{"compound": "Sn on Ru's site in amorphous Ru70Ta30", "system": "mean over sites", "method": "PBEsol on r2SCAN geometries", "remark": "not checked against measurements; a learned potential made the glass; other atoms move most in some hops; sites were chosen for an easy hop of the host's atom", "migration barrier into a neighboring Ru vacancy [eV]": 0.16}